Simulation summary

Formula & Symmetry & Functional & Length of lattice vector a [angstrom] & Cell parameter along the c axis [angstrom] \\
\hline
RbCl & R3m & hybrid DFT (HSE06) & 4.599 & 24.17 \\